Crystal & Space group & System & Method & Lowest energy change on exchanging the positions of two dissimilar atoms [eV] \\
\hline
inverse perovskite Sc$_{3}$AlN & - & - & r2SCAN meta-GGA & 4.80 \\
Bi$_{3}$InS$_{6}$ & P2$_{1}$/m & elements: metals & r2SCAN+rVV10 & -0.11 \\